DFT results

Task: estimate the PBEsol result for SiTi (space group I-4m2).
Answer: volume 15.5 Å3/atom

Task: estimate the PBE result for Ru$_2$Sr$_2$N$_3$F$_3$ (space group Fmm2) (remark: doubtful).
Answer: volume 18.5 Å3/atom